[HSE06 hybrid DFT] francium lead fluoride (FrPbF₃) (space group R3m, No. 160): theoretical band gap Eg = 4.25 eV
[r2SCAN meta-GGA] BaSrMg4BiAs3 (space group C2/m): mass density = 4.51 g/cc, E_compound − E_competing phases = 40 meV atom⁻¹, atomisation energy per atom = 3.19 eV per atom
[r²SCAN, from the Fermi surface] strontium bismuth fluoride (Sr₇Bi₂F₁₀) (space group I4/mmm, No. 139): mean plasma energy ħω_p = 3.42 eV
[harmonic phonons in HSE06 (as a correction to r²SCAN's)] VBO4 (space group P2/c): average phonon frequency (HSE06) = 541 cm^-1, harmonic ZPVE at the HSE06 level = 100.7 meV atom⁻¹, minimum phonon frequency over cell-doubling q-points from HSE06 (negative values denote imaginary frequencies) = 43 cm^-1, maximum phonon frequency (HSE06) = 1194 cm^-1, HSE06-calculated mean force constant of the vanadium sublattice = 879 N/m, V phonon band center from HSE06 = 447 cm^-1